Calculations on the β-potassium borohydride (001) surface (16.3-Å-thick slab) with HSE yield an electron affinity of 0.63 eV.

With HSE, we obtain for monoclinic HfZrMo4O16 (C2) a volume of 13.0 Å³ per atom.

Calculations on the tetragonal MoRh4 (110) surface (I4/m) (4.3-Å-thick slab) with HSE12 yield a work function of 4.03 eV.

Calculations on the rhombohedral Ba4Au3 (0001) surface (R-3m) (9.1-Å-thick slab) with GGA-PBEsol yield a surface energy of 0.34 J/m².

With HSE, we obtain for cubic Y4FeGa12 (Im-3m) a largest spin moment on one atom of 2.834 μB.

With GGA-PBEsol, we obtain for the hexagonal Y3CoAl3Sn2 (10-10) surface (P-62m) (12.4-Å-thick slab) a density of states within about 0.2 eV of the Fermi level of 0.582 states/eV per atom.

Calculations on the hexagonal CoPt5 (10-10) surface (P-62m) (8.2-Å-thick slab) with WC (remark: doubtful: it includes the strain energy of another functional's geometry) yield a surface energy of 2.42 J/m².

With r2SCAN-L, we obtain for the rhombohedral Ta4Mo3 (0001) surface (R-3m) (19.6-Å-thick slab) a surface energy of 2.84 J/m².

With r2SCAN+D3(BJ)-ATM, we obtain for triclinic Zr10Mo10BC14 (P1) a density of states within about 0.4 eV of the Fermi level of 0.433 states/eV per atom.

Calculations on the tetragonal HfCuSi2 (100) surface (P4/nmm) (5.5-Å-thick slab) with r2SCAN-L (remark: doubtful: it includes the strain energy of another functional's geometry) yield a surface energy of 1.98 J/m².

With GGA-PBEsol, we obtain for aluminum-site mercury (HgAl) in β-Mn-type Mo3Al2C (1-in-8 replacement) a substitution energy of 0.84 eV.

With r2SCAN+rVV10+SOC, we obtain for the monoclinic CaY3Zr2N6 (100) surface (C2/m) (7.1-Å-thick slab) (remark: doubtful: it includes the strain energy of another functional's geometry) a surface energy of 1.62 J/m².

Calculations on Al2AsN (Cm) with TPSS (remark: doubtful) yield a hole mass (harmonic mean over directions) of 0.621 m_e.

Calculations on silicon-site cadmium (CdSi) (site 2 of 2) in alpha-silicon nitride (1-in-12 replacement) with SevenNet-0 (machine-learned potential) yield a substitution energy of 7.76 eV.

Calculations on orthorhombic SrPdZn (Pnma) with SOGGA yield a volume of 21.3 Å³ per atom.

Calculations on the (11-20) surface of Nb2CuC (P63/mmc) (7.8 Å film) with N12 yield a work function of 2.97 eV.